Simulation summary

- MoWO₆, 2D sheet: SCAN (remark: doubtful) ionization potential (IP) 9.12 eV
- SnSSe, 2D sheet: r²SCAN (remark: doubtful) ionization potential (IP) 6.26 eV